## hexagonal GaZnLa3Se7 (P6_3), antisite Zn on the Ga sublattice
r2SCAN+rVV10 with HSE06 band edges results
transition level (-1/+1) above Ev: 0.26 eV
transition level (-1/+1) below Ec: 2.20 eV